When the etch step (*O)SiF3 + HF(g) + MeOH(g) → *OH + CH3OH(g) + SiF4(g) (HF breaking the last Si-O back bond, with MeOH as the proton's relay; once the site has reacted with 2 HF) on amorphous SiO2 surface with a coverage of 4.1 OH/nm² (initial coordination shell of the reacting Si: 3 F at 1.56, 1.57 and 1.57 Å plus 1 O at 1.60 Å, scissile bond 1.60 Å, supercell area 1.45 nm²) is calculated with HSE06-D3(BJ)//r2SCAN+rVV10 (remark: r2SCAN+rVV10 missed its lab check on barriers; a higher saddle may lie on the way; a lower path may exist; one patch of a glass that a learned potential made; one site of one small amorphous model; the saddle covers only a later part of the step; the surface is metastable, as it has a lower form), the activation barrier with respect to the path's initial configuration is 0.87 eV and the transition state energy ETS referenced to the free reactants is -0.40 eV.